Simulation summary

r2SCAN predicts that gallium-site boron complexed with gallium-site iron (B_Ga–Fe_Ga) in GaN (defect charge 0, C1 point symmetry) has an average distance between the defect B atom and 4 neighboring N atoms of 1.663 Å and a net spin magnetic moment of 5 μB.